monoclinic ordered Hf0.25Zr0.5Ti0.25O2 (Pm), ε_biax = +2% in the (001) plane | MACE-MPA-0+D3(BJ) (machine-learned potential) | energy difference ΔE with respect to the unstrained lattice 4.374 meV per atom | mean in-plane stress (negative in compression) 1.705 GPa